Computed values

## tetragonal AgPd₄Ca₂Sb₃ [P-4m2, tetragonal], indium incorporated on the palladium sublattice (site 1 of 3), 12.5% In
vdW-DF3-opt1 results
density of states within about 0.4 eV of the Fermi energy: 0.442 states/eV per atom

## tetragonal Sn₂Ta [I4/mcm, tetragonal], aluminum incorporated on the tin sublattice, 1 in 16
r²SCAN results
ΔE_sub: 0.04 eV

## MnFe5Al6 [Cmmm]
GGA-PBEsol results
mean atomic volume: 11.7 Å³ per atom

## tetragonal Au₂Pd₂V [I4/mmm, tetragonal], (110) face, 3.9 Å film
MS-B86bl results
work function φ: 4.82 eV